DFT results

crystal & theory & remark & result \\
\hline
amorphous Al88Si12 oxynitride with 50% N & r2SCAN+rVV10 & a learned potential made the glass; this method failed its lab check; its conductivities tend to be low & Allen-Feldman thermal conductivity (100 K) 0.550 W/(m K); Allen-Feldman thermal conductivity (150 K) 0.894 W/(m K); Allen-Feldman thermal conductivity (200 K) 1.16 W/(m K); Allen-Feldman thermal conductivity (250 K) 1.36 W/(m K); Allen-Feldman thermal conductivity (400 K) 1.69 W/(m K); Allen-Feldman thermal conductivity (500 K) 1.80 W/(m K) \\
glassy Si:H (34 at.% H, ρ = 2.067 g/cm³) & r2SCAN+rVV10 & a learned potential made the glass; this method failed its lab check; its conductivities tend to be low & Allen-Feldman thermal conductivity (100 K) 0.326 W/(m K); Allen-Feldman thermal conductivity (150 K) 0.414 W/(m K); Allen-Feldman thermal conductivity (200 K) 0.469 W/(m K); Allen-Feldman thermal conductivity (250 K) 0.504 W/(m K); Allen-Feldman thermal conductivity (400 K) 0.555 W/(m K); Allen-Feldman thermal conductivity (500 K) 0.569 W/(m K) \\
glassy Hf-Y-Al-Zr-O-N (cation ratio Hf:Y:Al:Zr = 40:23:21:16, N/(N+O) = 0.07) & r2SCAN+rVV10 & a learned potential made the glass; this method failed its lab check; its conductivities tend to be low & Allen-Feldman thermal conductivity (600 K) 1.03 W/(m K) \\
glassy Ti0.69Nb0.19Bi0.12Ox & r2SCAN+rVV10 & a learned potential made the glass; this method failed its lab check; its conductivities tend to be low & Allen-Feldman thermal conductivity (100 K) 0.446 W/(m K); Allen-Feldman thermal conductivity (150 K) 0.654 W/(m K); Allen-Feldman thermal conductivity (200 K) 0.807 W/(m K); Allen-Feldman thermal conductivity (250 K) 0.917 W/(m K); Allen-Feldman thermal conductivity (400 K) 1.10 W/(m K); Allen-Feldman thermal conductivity (500 K) 1.15 W/(m K) \\
glassy Zn0.61In0.33W0.06Ox & r2SCAN+rVV10 & a learned potential made the glass; this method failed its lab check; its conductivities tend to be low & Allen-Feldman thermal conductivity (600 K) 0.828 W/(m K) \\
glassy Ge–Sb–Te (18 at.% Ge, 19 at.% Sb and 63 at.% Te) & r2SCAN+rVV10 & a learned potential made the glass; this method failed its lab check; its conductivities tend to be low & Allen-Feldman thermal conductivity (600 K) 0.153 W/(m K) \\
glassy AlLaTiOx (Al:La:Ti = 79:16:5) & r2SCAN+rVV10 & a learned potential made the glass; this method failed its lab check; its conductivities tend to be low & Allen-Feldman thermal conductivity (100 K) 0.457 W/(m K); Allen-Feldman thermal conductivity (150 K) 0.707 W/(m K); Allen-Feldman thermal conductivity (200 K) 0.901 W/(m K); Allen-Feldman thermal conductivity (250 K) 1.05 W/(m K); Allen-Feldman thermal conductivity (400 K) 1.29 W/(m K); Allen-Feldman thermal conductivity (500 K) 1.37 W/(m K) \\
glassy Si–Se (43 at.% Si and 57 at.% Se) & r2SCAN+rVV10 & a learned potential made the glass; this method failed its lab check; its conductivities tend to be low & Allen-Feldman thermal conductivity (600 K) 0.188 W/(m K) \\
glassy Si0.51Ca0.31P0.18Ox & r2SCAN+rVV10 & a learned potential made the glass; this method failed its lab check; its conductivities tend to be low & Allen-Feldman thermal conductivity (100 K) 0.412 W/(m K); Allen-Feldman thermal conductivity (150 K) 0.543 W/(m K); Allen-Feldman thermal conductivity (200 K) 0.628 W/(m K); Allen-Feldman thermal conductivity (250 K) 0.687 W/(m K); Allen-Feldman thermal conductivity (400 K) 0.791 W/(m K); Allen-Feldman thermal conductivity (500 K) 0.829 W/(m K) \\
glassy In–Ge–Sb–Te (15 at.% In, 23 at.% Ge, 24 at.% Sb and 38 at.% Te) & r2SCAN+rVV10 & a learned potential made the glass; this method failed its lab check; its conductivities tend to be low & Allen-Feldman thermal conductivity (600 K) 0.164 W/(m K) \\
amorphous Zr44Ge37Hf19 oxide & r2SCAN+rVV10 & a learned potential made the glass; this method failed its lab check; its conductivities tend to be low & Allen-Feldman thermal conductivity (600 K) 0.953 W/(m K) \\
amorphous Ge43Se57 & r2SCAN+rVV10 & a learned potential made the glass; this method failed its lab check; its conductivities tend to be low & Allen-Feldman thermal conductivity (100 K) 0.163 W/(m K); Allen-Feldman thermal conductivity (150 K) 0.175 W/(m K); Allen-Feldman thermal conductivity (200 K) 0.180 W/(m K); Allen-Feldman thermal conductivity (250 K) 0.183 W/(m K); Allen-Feldman thermal conductivity (400 K) 0.186 W/(m K); Allen-Feldman thermal conductivity (500 K) 0.187 W/(m K) \\
glassy Si0.5Mg0.27Y0.23Ox & r2SCAN+rVV10 & a learned potential made the glass; this method failed its lab check; its conductivities tend to be low & Allen-Feldman thermal conductivity (600 K) 1.03 W/(m K) \\
amorphous Ge32As24Te44 & r2SCAN+rVV10 & a learned potential made the glass; this method failed its lab check; its conductivities tend to be low & Allen-Feldman thermal conductivity (600 K) 0.151 W/(m K) \\
glassy As–Se–S (45 at.% As, 38 at.% Se and 17 at.% S) & r2SCAN+rVV10 & a learned potential made the glass; this method failed its lab check; its conductivities tend to be low & Allen-Feldman thermal conductivity (600 K) 0.156 W/(m K) \\
amorphous In68Si26Al6 oxide & r2SCAN+rVV10 & a learned potential made the glass; this method failed its lab check; its conductivities tend to be low & Allen-Feldman thermal conductivity (600 K) 0.751 W/(m K) \\
glassy Si-Mg-O-N (cation ratio Si:Mg = 58:42, N/(N+O) = 0.26) & r2SCAN+rVV10 & a learned potential made the glass; this method failed its lab check; its conductivities tend to be low & Allen-Feldman thermal conductivity (600 K) 1.34 W/(m K) \\
glassy Ge0.29Sn0.27In0.23Zn0.21Ox & r2SCAN+rVV10 & a learned potential made the glass; this method failed its lab check; its conductivities tend to be low & Allen-Feldman thermal conductivity (600 K) 0.801 W/(m K) \\
amorphous Si55H37N8 at 2.264 g/cm³ & r2SCAN+rVV10 & a learned potential made the glass; this method failed its lab check; its conductivities tend to be low & Allen-Feldman thermal conductivity (600 K) 0.673 W/(m K) \\
glassy Ti0.47La0.2Al0.18Nb0.15Ox & r2SCAN+rVV10 & a learned potential made the glass; this method failed its lab check; its conductivities tend to be low & Allen-Feldman thermal conductivity (600 K) 1.07 W/(m K) \\
glassy Zr0.37La0.36Hf0.27Ox & r2SCAN+rVV10 & a learned potential made the glass; this method failed its lab check; its conductivities tend to be low & Allen-Feldman thermal conductivity (600 K) 0.941 W/(m K) \\
amorphous Si76Zr24 oxynitride with 25% N & r2SCAN+rVV10 & a learned potential made the glass; this method failed its lab check; its conductivities tend to be low & Allen-Feldman thermal conductivity (600 K) 1.00 W/(m K) \\
glassy Sn0.59Al0.25Ga0.16Ox & r2SCAN+rVV10 & a learned potential made the glass; this method failed its lab check; its conductivities tend to be low & Allen-Feldman thermal conductivity (100 K) 0.426 W/(m K); Allen-Feldman thermal conductivity (150 K) 0.590 W/(m K); Allen-Feldman thermal conductivity (200 K) 0.709 W/(m K); Allen-Feldman thermal conductivity (250 K) 0.795 W/(m K); Allen-Feldman thermal conductivity (400 K) 0.933 W/(m K); Allen-Feldman thermal conductivity (500 K) 0.976 W/(m K) \\
glassy Al0.53Hf0.36Si0.11Ox & r2SCAN+rVV10 & a learned potential made the glass; this method failed its lab check; its conductivities tend to be low & Allen-Feldman thermal conductivity (600 K) 1.08 W/(m K) \\